Relaxed structures from a DFT study of N on O's site near the interface of amorphous Al2O3 on amorphous InGaZn4O7

They can include metastable forms and reference structures, such as a clean host or a free molecule. Learned potentials proposed many of the starting structures, and made any amorphous part.

A periodic cell (Al104Ga22In22NO309Zn88, charge +1), relaxed in HSE06:
546
Lattice="11 11 0 -11 11 0 0 0 25.5228" pbc="T T T"
Zn 3.573 4.392 0.036
Al -7.376 12.351 0.026
Al 3.622 12.351 0.026
Zn 3.57 15.393 0.037
Zn 0.561 1.349 0.186
O -2.432 7.765 0.163
Zn 0.563 12.35 0.178
O -5.479 14.889 0.156
O 5.518 14.887 0.161
O -2.437 18.761 0.163
Al -0.306 4.593 0.328
Al -0.31 15.593 0.329
Zn 2.243 6.974 0.352
Zn -0.478 7.91 0.43
Zn -5.908 8.636 0.362
Zn 5.095 8.633 0.367
Zn 2.236 17.983 0.369
Zn -0.481 18.91 0.421
Ga -4.354 11.5 0.494
Ga 6.643 11.497 0.495
O -3.991 9.732 0.561
O 7.003 9.728 0.563
In -3.42 5.828 0.664
In -3.425 16.825 0.659
O -7.796 8.849 0.768
O 3.203 8.842 0.763
O 3 5.617 1.417
O -4.986 7.207 1.41
O 6.013 7.2 1.415
Zn -2.381 13.3 1.399
Zn 8.622 13.292 1.408
O 3.001 16.616 1.42
O -7.037 12.863 1.684
O 3.962 12.862 1.683
O -0.561 1.559 1.823
O -0.564 12.56 1.814
O -3.221 3.975 2.056
O -0.123 4.485 2.11
O 0.872 7.607 2.093
In 7.752 8.45 2.101
In -3.251 8.454 2.103
O -4.124 12.364 2.095
O 6.87 12.359 2.099
O -3.225 14.983 2.052
O -0.126 15.482 2.111
O 0.878 18.604 2.088
In -5.275 14.198 2.26
In 5.729 14.198 2.256
Zn 4.465 6.522 2.377
Zn 4.468 17.527 2.373
O -2.351 6.583 2.539
O -2.337 17.587 2.543
Zn 1.37 5.705 2.57
Zn -8.626 8.905 2.611
Zn 2.376 8.9 2.605
Zn 1.37 16.701 2.571
Zn -0.293 10.902 2.776
Zn 10.721 10.899 2.792
O -1.458 9.356 2.941
O -1.459 20.358 2.94
O -9.314 10.689 3.04
O 1.68 10.688 3.034
Ga -7.937 11.966 3.044
Ga 3.062 11.967 3.04
Zn 0.34 2.802 3.153
Zn 0.336 13.797 3.151
O 4.872 4.873 3.304
O 4.885 15.879 3.299
Zn -0.496 7.703 3.543
Zn -0.502 18.695 3.531
In -2.058 4.827 3.633
O -7.198 7.916 3.618
O 3.797 7.913 3.621
O -4.036 9.585 3.629
O 6.959 9.574 3.626
In -2.056 15.826 3.632
O 2.186 2.453 3.789
O -6.591 11.021 3.841
O 4.399 11.015 3.841
Zn 6.307 11.638 3.848
O 2.183 13.449 3.79
Zn -4.682 11.65 3.852
O 1.961 5.472 4.446
Zn -5.706 8.946 4.436
Zn 5.298 8.929 4.44
O -5.436 13.544 4.356
O 5.54 13.542 4.354
O 1.968 16.46 4.443
In 3.436 3.866 4.636
Ga -2.355 10.006 4.588
Ga 8.642 9.997 4.585
In 3.453 14.858 4.618
O -0.782 3.408 4.683
O -0.785 14.4 4.682
Zn -5.235 5.72 4.83
O -0.723 11.162 4.773
O 10.275 11.151 4.78
Zn -5.237 16.711 4.83
O 0.935 8.392 4.871
O 0.932 19.38 4.858
O -1.035 6.315 5.014
O -1.029 17.305 5.018
Zn 2.617 7.316 5.09
Zn 1.043 10.344 5.124
Zn 2.617 18.312 5.077
Zn -9.973 10.326 5.182
O -3.413 5.017 5.28
O 7.668 11.41 5.347
O -3.412 16.017 5.278
O -3.324 11.417 5.36
O -4.645 7.37 5.556
O 6.346 7.363 5.561
In 0.388 4.842 5.739
Zn -6.741 11.471 5.727
Zn 4.251 11.462 5.728
In 0.394 15.829 5.734
O -2.069 8.63 5.778
O -2.073 19.62 5.776
Ga -2.869 6.863 5.904
Zn -1.586 12.53 5.942
Zn 9.415 12.525 5.933
Ga -2.875 17.856 5.905
O -6.356 15.638 6.082
O 4.641 15.642 6.077
O -5.918 9.738 6.199
O 5.082 9.735 6.195
O -8.593 11.223 6.212
O 2.395 11.212 6.21
In -4.551 14.219 6.183
In 6.444 14.22 6.173
In -0.251 7.953 6.595
In -0.25 18.935 6.585
O 1.805 3.587 6.671
O 1.795 14.573 6.684
O 3.24 7.72 6.87
Zn -4.372 10.801 6.911
Zn 6.629 10.797 6.903
O 3.246 18.722 6.853
Zn 1.513 1.663 7.033
O -5.628 12.456 7.021
O 5.367 12.451 7.021
Zn 1.501 12.652 7.033
O 8.179 13.444 7.13
Zn -5.679 8.12 7.222
Zn 5.316 8.127 7.231
O -2.811 13.459 7.15
O 0.553 6.169 7.426
O 0.561 17.157 7.421
Zn -8.226 9.586 7.454
Zn 2.753 9.584 7.456
O 0.749 20.45 7.502
O -0.303 1.458 7.598
O 0.747 9.426 7.566
O -0.309 12.453 7.613
O -2.27 6.908 7.73
O -2.268 17.897 7.729
Zn 4.684 5.129 7.966
Zn 4.68 16.111 7.966
O -4.747 15.048 8.191
O 6.247 15.031 8.186
Zn 2.323 17.788 8.245
Zn 2.301 6.812 8.274
O 6.768 9.651 8.449
Zn -1.307 2.855 8.527
Ga 1.973 3.84 8.525
O -5.401 6.75 8.534
O 5.608 6.761 8.542
O -4.232 9.651 8.454
Ga 1.967 14.825 8.534
Zn -6.766 12.19 8.578
Zn 4.226 12.176 8.573
Zn -1.301 13.856 8.556
Zn 0.045 21.82 8.65
Zn 0.032 10.82 8.666
Zn -3.693 5.624 8.818
Zn 6.975 13.345 8.784
Zn -4.009 13.374 8.808
Zn -3.686 16.624 8.837
O -7.161 10.303 8.937
O 3.831 10.295 8.929
O -8.446 13.124 8.9
O 2.552 13.111 8.913
Zn -0.754 5.729 8.969
Zn -0.748 16.718 8.957
O 3.114 5.133 9.113
In -2.675 8.51 9.135
In 8.324 8.504 9.127
O 3.116 16.111 9.12
O -2.215 4.459 9.32
O 0.395 4.013 9.411
O 0.397 15.002 9.435
O -2.207 15.468 9.364
O -1.5 10.116 9.728
O 9.512 10.103 9.699
O 2.34 7.742 9.916
O -5.322 12.416 9.934
O 5.672 12.389 9.935
O 2.382 18.724 9.876
Zn -5.308 10.243 10.081
Zn 5.705 10.235 10.085
O -2.44 13.042 10.088
O 8.549 13.021 10.056
O -0.548 7.118 10.313
O -9.822 10.954 10.264
O 1.171 10.955 10.283
O -0.529 18.096 10.294
O -3.463 7.087 10.412
Zn -5.47 7.275 10.395
Zn 5.543 7.28 10.402
O -3.45 18.091 10.423
In -8.146 9.606 10.704
In 2.852 9.616 10.697
Ga -2.448 11.372 10.829
Ga 8.564 11.352 10.807
In -8.852 12.682 10.982
In 2.143 12.686 10.992
Ga -2.588 3.65 11.073
Ga 1.077 7.274 11.128
Ga -2.57 14.67 11.124
Ga 1.11 18.247 11.077
Zn 3.482 5.099 11.209
O 4.762 8.843 11.248
Zn 3.482 16.089 11.22
O -6.229 8.836 11.255
Zn 0.409 4.38 11.367
Zn -0.215 9.987 11.42
O -3.855 10.417 11.378
O 7.174 10.378 11.371
Ga 5.401 13.444 11.401
Ga -5.601 13.469 11.403
O -4.385 14.879 11.383
O 6.601 14.864 11.359
Zn 0.41 15.394 11.391
Zn -0.21 20.955 11.403
O -7.302 14.176 11.5
O 3.705 14.165 11.526
Zn -2.027 6.947 11.736
Zn -2.004 17.941 11.739
O -1.412 4.892 11.805
O -7.526 11.307 11.846
O -6.048 6.131 11.944
O 4.953 6.135 11.937
O 3.453 11.298 11.862
O -1.393 15.915 11.876
O 1.717 5.745 12.038
O 1.166 8.826 12.139
O 1.726 16.753 12.065
O 1.201 19.797 12.057
O 0.727 2.644 12.161
O -1.233 11.42 12.19
O 9.782 11.405 12.161
O 0.736 13.654 12.18
O -1.663 8.641 12.693
O -1.597 19.631 12.676
Zn -4.539 5.269 12.773
Zn -4.527 16.299 12.786
O -2.535 2.62 12.889
O -2.527 13.626 12.925
Zn -6.253 7.836 12.98
Zn 4.736 7.833 12.97
Zn -3.291 9.619 13.025
Zn 7.749 9.582 13.029
Ga -0.809 1.941 13.118
O -5.379 12.641 13.145
O 5.62 12.611 13.145
Ga -0.793 12.949 13.151
Al -6.876 11.529 13.439
Al 4.106 11.512 13.452
O -2.994 6.201 13.608
O -2.995 17.213 13.645
Zn -1.395 5.141 13.737
Zn -0.063 8.562 13.723
Zn 0.026 19.55 13.7
Zn -1.329 16.235 13.823
O 2.998 7.484 13.868
O 3.028 18.524 13.889
Al 1.953 6.031 13.976
Al 2.032 17.06 14.025
O 0.141 6.588 14.072
O -4.633 8.295 14.144
O 6.327 8.329 14.111
Ga -3.901 13.445 14.117
Ga 7.122 13.389 14.113
Zn 4.325 14.237 14.078
Zn -6.706 14.251 14.115
Zn 1.562 2.651 14.165
O 2.695 4.411 14.242
Zn 1.592 13.675 14.157
O 2.748 15.422 14.249
O 0.318 12.095 14.326
O -7.802 12.644 14.332
O 3.207 12.644 14.345
O 6.204 15.049 14.345
O -4.84 15.082 14.349
O 0.244 17.631 14.252
O 0.21 1.194 14.397
O -0.476 3.678 14.423
O -6.762 9.972 14.358
O 4.173 9.951 14.385
O -0.463 14.651 14.426
O 7.194 10.644 14.609
O -3.841 10.654 14.612
O 1.24 20.595 14.86
Al -3.372 7.287 14.957
Al 2.904 8.781 15.013
Al -8.137 8.908 14.953
Al -3.45 18.306 14.985
N 1.022 9.302 15.309
Al -5.21 9.722 15.272
Al 5.786 9.755 15.27
Al -10.634 10.975 15.565
Al 0.271 11.059 15.656
O -1.757 7.765 15.823
O -3.263 12.921 15.801
O 7.805 12.875 15.768
O 1.684 6.041 15.908
Al 0.021 6.703 15.857
O -1.402 10.502 15.949
O -1.983 18.793 15.877
O 4.277 5.691 16.018
O 9.707 10.395 15.959
Al -3.013 11.217 16.024
Al 8.125 11.165 15.983
O 4.396 16.698 16.02
O 1.874 17.018 16.006
Al -0.253 3.772 16.136
Al 2.888 4.472 16.139
Al -0.218 14.785 16.137
Al -5.144 15.79 16.065
Al 5.922 15.758 16.06
Al 0.238 17.704 16.072
O 4.596 14.248 16.164
O -6.404 14.258 16.188
Al 3 15.434 16.152
O -4.29 17.411 16.218
O 1.477 3.255 16.276
O -4.071 6.357 16.256
O 1.507 14.26 16.268
O -0.936 5.416 16.59
O -7.794 8.417 16.601
O 3.345 8.359 16.644
O 0.563 8.561 16.616
O -5.633 11.15 16.587
O 5.318 11.158 16.568
O -0.857 16.425 16.601
O -4.537 8.898 16.713
O 6.417 8.931 16.712
Al -1.297 9.058 16.91
O -3.621 4.123 17
O -3.597 15.212 16.977
Al -1.277 19.941 16.976
O -10.093 11.533 17.059
O 0.781 11.624 17.149
Al -6.15 12.787 17.121
Al 4.836 12.784 17.109
O 0.337 19.185 17.078
O -1.156 2.859 17.265
O -1.164 13.911 17.257
Al 3.516 17.492 17.404
Al 1.617 1.99 17.538
Al -2.498 5.361 17.543
Al 3.531 6.476 17.454
Al 7.955 13.499 17.538
Al -3.041 13.596 17.537
Al 1.619 13.036 17.566
Al -2.412 16.378 17.561
O 7.742 11.051 17.735
Al -4.569 7.459 17.82
Al 6.413 7.466 17.785
Al 2.083 8.718 17.824
O -3.258 10.989 17.781
Al 1.933 19.654 17.837
O 3.005 4.756 17.927
O -7.708 12.527 17.943
O 3.277 12.536 17.934
O 3.085 15.726 17.937
Al -4.911 10.246 18.018
Al 6.093 10.266 17.991
O 6.155 13.324 18.212
O -4.821 13.359 18.21
O -5.966 6.552 18.431
O 5.017 6.561 18.463
O -3.216 6.608 18.595
O 2.331 7.2 18.581
O -1.438 9.392 18.617
O -3.219 17.608 18.55
O 2.43 18.197 18.629
O -1.523 20.437 18.668
O -8.774 10.037 18.844
O 2.257 10.086 18.828
O 1.094 2.934 18.933
O 1.094 13.978 18.945
Al -0.814 3.077 19.11
O -1.836 4.581 19.093
O -5.042 8.813 19.078
O 5.959 8.827 19.067
O -2.213 12.918 19.09
O 8.778 12.907 19.119
Al -0.802 14.089 19.116
O -1.826 15.592 19.114
Al 8.945 11.147 19.248
Al -2.045 11.163 19.245
O -5.901 11.143 19.342
O 5.103 11.151 19.347
Al -7.663 11.341 19.258
Al 3.356 11.396 19.285
Al 2.487 4.177 19.486
Al 2.526 15.212 19.505
Al -5.257 14.108 19.726
Al 5.744 14.093 19.723
O -4.546 4.688 20.053
O 1.127 5.297 20.071
Al -5.802 5.929 20.077
Al 5.191 5.934 20.103
O 0.739 8.436 20.115
Al -0.987 8.502 20.069
O -7.054 14.126 20.097
O 3.942 14.089 20.106
O -4.546 15.702 20.062
O 1.138 16.311 20.077
O 0.729 19.418 20.143
Al -0.997 19.519 20.065
Al -2.809 5.622 20.16
O -0.336 11.257 20.248
Al -2.827 16.644 20.156
Al 2.019 6.956 20.325
O 10.675 11.256 20.26
Al 2.021 17.972 20.336
Al -9.817 10.151 20.423
Al 1.178 10.164 20.418
O -1.641 6.99 20.47
O -3.236 10.799 20.547
O -1.685 18.019 20.462
O 3.557 5.596 20.624
Al -5.965 8.639 20.579
Al 5.045 8.649 20.568
O 7.759 10.798 20.559
O 3.578 16.567 20.631
O -8.553 11.427 20.787
O 2.431 11.438 20.793
O -0.471 3.035 20.945
O 3.309 8.333 20.95
Al -4.883 11.352 20.888
Al 6.12 11.352 20.894
O -0.469 14.032 20.948
O -7.689 8.334 20.978
O -5.096 13.079 21.147
O -5.144 7.156 21.187
O 5.862 7.167 21.19
O 5.913 13.079 21.158
Al 0.564 4.367 21.426
Al 0.572 15.367 21.422
O -1.48 9.191 21.631
O -1.469 20.196 21.649
Al -0.253 1.432 21.666
O -5.7 9.983 21.659
O 5.292 9.985 21.662
Al -0.253 12.432 21.67
Al -6.745 13.64 21.842
Al 4.266 13.637 21.853
O 2.187 3.77 22.033
O -2.629 5.554 22.023
O 2.189 14.767 22.037
O -2.623 16.559 22.022
O 1.828 6.652 22.127
O 1.843 17.643 22.138
Al -1.969 7.298 22.189
Al -2.588 10.488 22.22
Al 8.415 10.489 22.227
Al -1.97 18.306 22.19
O 0.937 10.088 22.347
O -10.049 10.084 22.357
Al 3.279 5.341 22.501
O -1.765 12.129 22.514
O 9.238 12.131 22.521
Al 3.286 16.337 22.507
Al -8.65 11.327 22.579
Al 2.345 11.33 22.586
Al -8.018 8.067 22.749
Al 2.975 8.071 22.731
O 3.959 12.15 22.765
O -7.039 12.153 22.761
O -6.286 15.092 22.806
O 4.716 15.086 22.82
O 1.071 1.627 22.924
O 1.065 12.625 22.932
O -0.218 4.826 22.959
O -3.364 7.939 23
O 7.634 7.944 23.005
O -4.162 11.332 22.961
O 6.837 11.328 22.972
O -0.212 15.821 22.957
O 4.211 6.833 23.142
Al -5.019 7.216 23.081
Al 5.976 7.225 23.083
O -6.782 6.826 23.156
Al -2.047 4.592 23.343
O -0.561 7.502 23.265
Al -2.042 15.594 23.338
O -0.558 18.497 23.266
Al -0.381 9.313 23.371
Al -5.936 10.561 23.381
Al 5.063 10.561 23.383
O -3.442 14.388 23.391
O 7.559 14.385 23.399
Al -0.379 20.313 23.367
O -7.741 9.849 23.478
O 3.25 9.849 23.468
Al -3.102 12.667 23.533
Al 7.899 12.664 23.54
Al 0.82 6.364 23.647
Al 0.825 17.361 23.65
Al 1.65 3.272 23.764
Al 1.647 14.278 23.766
O -2.035 9.949 23.881
O 8.966 9.951 23.892
Al -4.957 15.224 23.994
Al 6.046 15.222 24.003
O 2.279 5.098 24.075
O -5.241 8.869 24.081
O 5.751 8.87 24.082
O 2.28 16.094 24.081
O -4.454 5.881 24.211
O 1.941 7.873 24.205
O -4.465 16.885 24.208
O 1.944 18.871 24.215
Al -3.297 8.89 24.547
Al 7.704 8.892 24.549
O -7.98 13.742 24.751
O 3.014 13.74 24.754
Al -8.878 9.576 24.996
Al 2.122 9.572 24.994
O 0.397 3.172 25.087
O -1.919 4.749 25.121
O 0.302 9.54 25.074
O -5.948 11.415 25.067
O 5.048 11.412 25.07
O 0.393 14.174 25.088
O -1.922 15.747 25.117
O 0.302 20.54 25.075
O -2.988 12.473 25.254
O 8.011 12.472 25.261
O 0.349 6.161 25.413
O 0.347 17.159 25.415
O -8.823 11.327 25.485
O 2.177 11.323 25.482
